First-principles data

Task: estimate the r2SCAN molecular dynamics result for the recoil ejection of AlO from the surface of aluminum (110) (clean starting surface, added oxygen coverage 2.2 nm⁻²) (kick along the outward normal to the group AlO as a whole with ligands that it shared with its neighbours, which has 6 Al-Al, 1 Al-O and 2 O-Al bonds to the surface and whose Al lies 1.29 Å below the highest atom, 0.90 nm² cell at 0 K) (remark: this method missed its lab check on differences between elements' cohesive energies; it probably has to squeeze past another atom; the threshold for a recoil of one of its atoms alone could be quite different).
Answer: threshold recoil energy (at which the Al leaves as Al) 8.20 eV

Q: What does PBE0-D3(BJ)//ωB97X-D3(BJ) give for the gas-phase dissociation Ni(OH)(dmap) → Ni(dmap) + OH (dmap: 1-dimethylamino-2-propoxo) (remark: not checked against measurements)?
A: The bond dissociation energy D_0 is 4.14 eV.

Q: What does rev-vdW-DF2 give for SiF2CH3(ads) → SiFCH3(ads) + F(ads) on Si-terminated Mo5Si3(110) (remark: this method missed its lab check)?
A: The forward activation barrier from the adsorbed reactant is 0.48 eV.

Q: What does PBEsol give for Be and Ti co-doped wurtzite AlN (8.33% and 8.33% of cation sites, respectively) (stress-free, one quasi-random Al40Be4Ti4N48 cell, uniform polarization reversal through the layered hexagonal structure) (remark: not checked against measurements)?
A: The switching barrier Eb is 128.4 meV per formula unit, the relative energy of the reversed state (initial state = 0, dopants not redistributed) is -2.3 meV per formula unit and the spontaneous polarization Ps (half the switched charge along c) is 130.3 μC cm⁻².

Task: estimate the rev-vdW-DF2 result for subsurface interstitial N under the Ru(10-10) surface (the most weakly bound atom of an adsorbed layer of 4.3 N atoms/nm² (3 per cell), with the others left on the surface, most stable site 2.15 to 4.3 Å deep).
Answer: height of N relative to the top atomic plane of the clean surface -3.76 Å, nearest-neighbor N–Ru distance 2.00 Å, shortest distance from this nitrogen atom to another nitrogen atom of the layer 5.82 Å and net Bader charge of N -1.03 e

Q: What does ωB97M-V with measured sublimation enthalpies and rev-vdW-DF2's formation energy of the solid give for ScBr3(g) + 5/6 Si3H8(g) → ScSi(s) + 3/2 SiBr2(g) + 10/3 H2(g) (remark: this method missed its lab check)?
A: The ΔHr at 298 K is 1.79 eV.

Q: What does rev-vdW-DF2 on r2SCAN+rVV10 geometries give for the reaction Ge-Se + HCl → Ge-Cl + H-Se of one molecule with one Ge-Se bond in a-GeSe2 (at one 2.44 Å bond picked for a low transition state, with the attacked Ge bonded to 2 Se, and the leaving Se to 2 Ge at an angle of 94° to the bond) (remark: barely checked against measurements; a learned potential made the glass; probably about 0.2 eV too low, to judge by coupled cluster on molecules; the attacked bond doesn't fully break)?
A: The E(TS) − E(free molecule) − E(empty glass) is 0.39 eV and the reaction barrier measured from the molecule's most stable state beside the bond is 0.54 eV.

Q: What does r2SCAN+rVV10 give for the band of the bend of OH bonded to two Al (mixed with the Al-O stretch of OH bonded to two Al; the 3rd highest in wavenumber of 4 such; 2 modes per cell) at the reacting site after the step O-H* + Hf(MeCp)2Me(OMe) → O-Hf(MeCp)2(OMe)* + CH4 on hydroxylated α-Al2O3(0001) surface with 15.3 bridging OH groups per nm² (1.4 nm² cell) (remark: such values missed their lab check in r2SCAN+rVV10; the product may have lower forms; less sure, as it couples to atoms that were held)?
A: The harmonic wavenumber of the lowest mode in the band is 678 cm⁻¹ and the maximum harmonic wavenumber among the band's modes is 690 cm⁻¹.

Task: estimate the PBEsol on HSE06 geometries result for the Co(Ti) defect in anatase (titania) (charge -1, spin 2, about Cs symmetry, nucleus: Co with 6 O at 1.88 to 2.09 Å, part of the defect and with the most spin).
Answer: site spin magnetisation (Voronoi-cell integration) 2.900 electrons

Task: estimate the rev-vdW-DF2//r2SCAN+rVV10 result for the reaction C2H5* + H* → C2H6(g) (recombinative desorption) at two top atoms that face each other across a trough (Al-C2H5 and N-H) on otherwise clean AlN(10-10) (1.23 nm² cell) (remark: r2SCAN+rVV10 missed its lab check on barriers; the saddle covers only part of the step).
Answer: activation barrier from the start of the path 1.11 eV and overall barrier for reaction and desorption, taken as the largest uphill energy difference from any earlier to any later state 1.11 eV

Task: estimate the r2SCAN on r2SCAN+rVV10 geometries result for a Si atom (bonded to 3 C and N) of intact adsorbed SiMe3(NMe2) on clean silicon (111) surface with its 2×2 adatom–rest-atom reconstruction (coverage 0.65 per nm²) (remark: the real surface's full reconstruction is left out).
Answer: Bader atomic charge q(Si) in the electronic ground state 2.83 e, final-state Bader charge of Si, including the core-hole charge 1.97 e and Bader electrons gained by the adsorbate upon core-hole creation (overestimates the charge transfer) 0.14

Task: estimate the DD-PBE0 on HSE06 geometries result for the Ti(Hf)–C(O) complex in HZO (Pc, No. 7) (polar orthorhombic phase, Hf and Zr in alternate (001) planes, charge +1, spin 1/2, on the O site with 2 Hf and 1 Zr at a mean 2.11 Å, about C1 symmetry, nucleus: O with 2 Hf at 2.12 to 2.24 Å and 2 Zr at 2.15 to 2.24 Å, 4.75 Å from the atom with the most spin) (remark: this charge is never the stable one).
Answer: isotropic hyperfine interaction with the oxygen-17 nucleus -7.69 MHz, electron–nuclear dipolar coupling constant T for ¹⁷O (A∥ = A_iso + 2T) -1.39 MHz, ¹⁷O quadrupole coupling constant -1.46 MHz and site spin magnetisation (Voronoi-cell integration) 0.009 electrons